With LAK with a full core hole on r²SCAN geometries, we obtain for an O atom (of a hydroxyl; neighbours Zn at 2.01 Å (which has 4 O), Zn at 2.01 Å (4 O), Zn at 2.04 Å (4 O); H at 0.977 Å; 0.98 Å from the defect) at interstitial H (charge +1; as a hydroxyl; nearest metals Zn at 2.4 Å, Zn at 2.5 Å, Zn at 2.6 Å, Zn at 2.6 Å and Ga at 2.8 Å) in amorphous Ga-Zn oxide (Ga:Zn = 1:5) (1 eV broadening, energy scale calibrated to ZnO's measured peak) (remark: such values missed their lab check; a learned potential made the glass) an oxygen K-edge XAS onset (0.25 Mb cross-section threshold) of 533.89 eV, an E_centroid (O K-edge XAS, 528–548 eV) of 539.42 eV, an O K-edge NEXAFS peak position (1st of 2) of 536.4 eV and an E_peak (O K-edge XAS, 2nd of 2 peaks) of 538.7 eV.